Calculated properties

## a-InGaZnO4 obtained at a quenching rate of 3 K ps⁻¹, O atom (bonded to 3 In and 1 Zn; 2.59 Å from the defect) at an O vacancy holding two H (charge +2; as one H on metal and a hydroxyl; the missing O was bonded to 2 In and 1 Zn; nearest metals In at 2.1 Å, Zn at 2.1 Å, In at 2.2 Å, Ga at 2.9 Å and Zn at 3.4 Å)
r²SCAN results
remark: not checked against measurements; a learned potential made the glass; without the cell's charged background, about 0.2 eV higher per unit of positive charge; with the core hole its sign may differ
initial-state O 1s binding-energy shift (relative to its element's mean in the defect-free film): -0.16 eV
initial-state O 1s binding-energy shift (relative to the same atom without the defect): 0.17 eV